trigonal Zn₃MgO₄ (P3m1), under biaxial strain of +1% in the (112̄0) plane by GGA-PBEsol => CBM effective mass 0.19 mₑ
Ge7SnS4Se4 (Cmmm) by MACE-MPA-0 (machine-learned potential) (remark: without LO-TO splitting) => highest optical phonon frequency at Γ 210 1/cm
cubic indium germanate (Fd3̄m), under biaxial strain of +1% in the (110) plane by r²SCAN => density 6.930 g/cc, avg. NN distance rNN 1.946 Å, shortest In–X distance (X in the first shell) 2.111 Å, maximum first-shell In–neighbour separation r_max 2.122 Å, (110) out-of-plane strain -0.921 %
tetragonal Hf₂CaSrO₆ (P4/mmm) by GGA-PBEsol => density 7.104 g/cc, avg. NN distance rNN 2.208 Å, a-axis lattice constant 5.769 Å, c lattice constant 4.079 Å, average nearest-neighbor distance at the 6-coordinate Hf site 2.040 Å
LiAlO2 (P41212), -1.6% biaxial strain in the (001) plane by GGA-PBE => calculated smallest valence-to-conduction band gap at the same k-point 4.576 eV
hexagonal TiSiC₂ (P6₃mc) by GGA-PBE (remark: doubtful) => εs 23.7
Cr2WMoS8 (P3m1), on the lattice of V2WMoS8 by PBE+D3(BJ) (remark: doubtful) => avg. NN distance rNN 2.359 Å, average nearest-neighbor distance at the 6-coordinate Cr site 2.315 Å
monoclinic ZrHf₂SiSe₈ (Cm) by HSE06@PBE => calculated smallest valence-to-conduction band gap at the same k-point 1.210 eV
hexagonal Nb₂TaC₃ (P6̄m2) by GGA-PBEsol (remark: doubtful: the average over energy may be far from the value at the Fermi level itself, and can even change the other way) => near-Fermi-level density of states (DOS, window half-width ≈ 0.4 eV) 0.426 states/eV per atom
tetragonal NbHfBa₂O₆ (P4/mmm) by MACE-MPA-0 (machine-learned potential) => lowest Γ-point phonon frequency excluding acoustic modes (imaginary reported as negative) 76.13 1/cm
tetragonal Na₄SSe (P4/mmm), under biaxial strain of -1% in the (001) plane by r2SCAN+D3(BJ) (remark: without LO-TO splitting) => highest optical phonon frequency at Γ 254 1/cm
monoclinic indium monosulfide (C2/m) by r2SCAN+D3(BJ) => shortest interatomic distance involving In 2.546 Å